HfO2/SiO2 (both amorphous) between (001)-oriented TiN electrodes with O added at an areal density of 1.7 nm⁻², added Si atom (bonded to 4 O at 1.62 to 1.68 Å; 3.4 Å into the amorphous HfO2 from the electrode's outer plane) at Si on Hf's site (3.4 Å into the amorphous HfO2 from the electrode's outer plane) in a stack
functional: r2SCAN ΔSCF
remark: atoms' shifts narrowly missed their lab check; one small model of the interface; includes a wider rearrangement of the stack; the oxide's binding energies are probably too high
binding energy of the silicon 2p core level from the Fermi energy, calibrated using one experimental line: 103.18 eV

amorphous SiO2 between Ru(0001) electrodes with 1.1 more O per nm², Si atom (bonded to 3 O at 1.63 to 1.67 Å and 1 Si at 2.49 Å; 1.3 Å from the defect's centre; 4.4 Å into the amorphous SiO2 from the electrode's outer plane) at an O vacancy (3.8 Å into the amorphous SiO2 from the electrode's outer plane) in a stack
functional: PBEsol ΔSCF on r2SCAN geometries
remark: atoms' shifts narrowly missed their lab check; one small model of the interface; the oxide's binding energies are probably too high
binding energy of the silicon 2p core level from the Fermi energy, calibrated using one experimental line: 102.43 eV

nitrided SiO2 on Si0.75Ge0.25(110) strained to Si, mean line of the regular Si atoms inside the Si0.75Ge0.25 in a stack
functional: PBEsol ΔSCF on HSE06 geometries
remark: one small model of the interface
Si 2p CEBE relative to Ev of Si0.75Ge0.25, calibrated using a single measured line: 99.80 eV

SiO2 on Si(001) under 1.5% biaxial tension, mean line of the regular Si atoms inside the amorphous SiO2 in a stack
functional: HSE06 ΔSCF
remark: one small model of the interface; includes this model's interface dipole
BE(Si 2p) from the valence-band edge EV of Si after calibration against a single measured line: 103.50 eV

aluminum-doped HfO2/SiO2 on (001) silicon, mean line of the regular Si atoms inside the amorphous SiO2 on the channel's lower face in a stack
functional: PBEsol ΔSCF on HSE06 geometries
remark: one small model of the interface; includes this model's interface dipole
BE(Si 2p) from the valence-band edge EV of Si after calibration against a single measured line: 103.29 eV

HfO2/SiO2 on Si0.75Ge0.25(001) pseudomorphically strained to Si, mean line of the regular Si atoms inside the Si0.75Ge0.25 in a stack
functional: PBEsol ΔSCF on HSE06 geometries
remark: one small model of the interface; the alloy is an ordered stand-in
Si 2p CEBE relative to Ev of Si0.75Ge0.25, calibrated using a single measured line: 99.83 eV

a-SiO2 between two TiN(001) contacts (1.7 extra O/nm²), Si atom (bonded to 1 H at 1.58 Å, 4 O at 1.71 to 1.89 Å and 1 N at 1.94 Å; bonded to the added H; 2.1 Å into the amorphous SiO2 from the electrode's outer plane) at interstitial H (2.0 Å into the amorphous SiO2 from the electrode's outer plane) in a stack
functional: LAK ΔSCF on r2SCAN geometries
remark: atoms' shifts narrowly missed their lab check; one small model of the interface; the oxide's binding energies are probably too high
binding energy of the silicon 2p core level from the Fermi energy, calibrated using one experimental line: 103.15 eV

amorphous SiO2 between W(110) electrodes with 1.8 more O per nm², Si atom (bonded to 4 O at 1.60 to 1.65 Å; 3.3 Å into the amorphous SiO2 from the electrode's outer plane) in a stack
functional: r2SCAN ΔSCF
remark: atoms' shifts narrowly missed their lab check; one small model of the interface; the stack has a lower, rebuilt form; the oxide's binding energies are probably too high
binding energy of the silicon 2p core level from the Fermi energy, calibrated using one experimental line: 103.10 eV

SiO2 on the polar faces of 4H-SiC (model 2), mean line of the regular Si atoms inside the amorphous SiO2 in a stack
functional: HSE06 ΔSCF
remark: one small model of the interface; includes this model's interface dipole
Si 2p XPS peak position in binding energy (4H-SiC VBM at zero, calibrated to one measured peak): 101.86 eV